Relaxed structures from a DFT study of the reaction NiCl2* → NiCl* + Cl* on Ni/Si-terminated NiSi(111) precovered with 3.5 N(CH3)2 per nm²

They can include metastable forms and reference structures, such as a clean host or a free molecule. Learned potentials proposed many of the starting structures, and made any amorphous part.

A slab (C8H24N4Ni42Si48), relaxed in rev-vdW-DF2 with the first 51 atoms held:
126
Lattice="12.2077 0 0 -3.6401 9.4845 0 0 0 25" pbc="T T F"
Si 10.925 0.632 6
Si 5.643 3.794 6
Si 0.36 6.955 6
Ni 10.224 2.833 6.214
Ni 4.942 5.995 6.214
Ni -0.341 9.156 6.214
Si 5.426 0.475 6.349
Si 0.144 3.637 6.349
Si 7.069 6.798 6.349
Si 1.746 1.488 6.425
Si 8.671 4.65 6.425
Si 3.389 7.811 6.425
Ni 3.874 2.291 6.56
Ni -1.409 5.453 6.56
Ni 5.516 8.614 6.56
Si 8.455 1.331 6.774
Si 3.172 4.492 6.774
Si -2.11 7.654 6.774
Ni 6.365 2.25 7.511
Ni 1.083 5.412 7.511
Ni 8.008 8.573 7.511
Ni -0.119 1.743 7.78
Ni 6.806 4.905 7.78
Ni 1.523 8.066 7.78
Si 9.998 2.662 8.517
Si 4.716 5.824 8.517
Si -0.567 8.985 8.517
Ni 2.372 1.702 8.731
Ni 9.297 4.863 8.731
Ni 4.015 8.025 8.731
Si 6.102 0.357 8.942
Si 4.499 2.505 8.866
Si 0.82 3.518 8.942
Si -0.783 5.667 8.866
Si 7.745 6.68 8.942
Si 6.142 8.828 8.866
Ni 8.229 1.16 9.077
Ni 2.947 4.321 9.077
Ni -2.336 7.483 9.077
Si 0.603 0.2 9.291
Si 7.528 3.361 9.291
Si 2.246 6.522 9.291
Ni 10.721 1.119 10.028
Ni 5.438 4.28 10.028
Ni 0.156 7.441 10.028
Ni 4.236 0.612 10.296
Ni -1.046 3.773 10.296
Ni 5.879 6.934 10.296
Si 2.147 1.531 11.033
Si 9.072 4.692 11.033
Si 3.789 7.854 11.033
Ni 6.71 0.562 11.239
Ni 1.441 3.721 11.217
Ni 8.35 6.897 11.262
Si 8.855 1.339 11.423
Si 3.583 4.525 11.424
Si -1.703 7.682 11.433
Si 5.162 2.385 11.473
Ni 7.306 3.155 11.536
Si -0.129 5.539 11.47
Si 6.787 8.709 11.47
Ni -3.251 9.474 11.531
Ni 2.03 6.333 11.57
Si -0.327 2.221 11.777
Si 6.604 5.38 11.766
Si 1.328 8.542 11.755
Ni 9.714 3.116 12.616
Ni 4.479 6.332 12.612
Ni -0.82 9.418 12.746
Ni 3.276 2.608 12.855
Ni -2 5.83 12.882
Ni 4.928 8.991 12.905
Si 6.542 0.348 13.618
Si 1.244 3.442 13.595
Si 8.157 6.619 13.644
Ni 5.739 2.575 13.675
Ni 0.462 5.691 13.667
Ni 7.411 8.874 13.651
Si 0.882 0.315 13.795
Si 7.825 3.407 13.826
Ni 6.373 5.099 13.933
Si 2.571 6.371 13.946
Ni 1.198 8.2 13.921
Ni -0.588 1.958 13.961
Si 4.21 4.399 13.98
Si -1.105 4.136 14.197
Si -0.993 7.497 14.213
Si 4.185 0.989 14.335
Si 9.489 1.117 14.306
Si 5.805 7.352 14.315
N 9.211 1.19 16.044
H 2.683 2.816 15.978
N 5.526 7.281 16.037
N -1.272 7.566 15.958
H 3.748 8.4 15.993
N 3.899 1.092 16.054
H 7.141 1.613 16.101
H -2.204 9.44 16.215
H -0.04 5.893 16.326
H 11.224 0.701 16.443
H 7.319 6.245 16.458
H 8.936 8.049 16.548
H 1.426 8.871 16.478
C -2.229 8.42 16.633
C 8.045 1.736 16.711
C 3.247 2.215 16.705
C 4.309 7.745 16.671
C -0.903 6.414 16.767
C 10.355 1.146 16.946
H 8.157 2.822 16.927
H -1.731 5.679 16.866
C 4.582 0.225 17.001
C 6.392 6.562 16.958
H 3.652 6.899 16.962
H 3.98 2.878 17.209
H 10.645 2.158 17.298
H 5.897 5.651 17.351
H 2.536 1.853 17.473
H 5.35 0.781 17.573
H 4.551 8.316 17.588
H 7.889 1.222 17.678
H -1.977 8.49 17.706
H 0.225 9.284 17.728
H 10.108 0.534 17.835
H -0.623 6.748 17.782
H 6.654 7.206 17.82
